Calculated properties

- Ti₃RhGa₂ (P4/mmm): r2SCAN average partial charge on titanium by Bader partitioning 1.14 e, average partial charge on rhodium by Bader partitioning -1.44 e, average partial charge on gallium by Bader partitioning -0.99 e
- Eu₂Mo₂O₇ (R-3m), 151Eu Mössbauer spectrum: r2SCAN average Mössbauer isomer shift (IS) referenced to EuF₃ -3.8 mm/s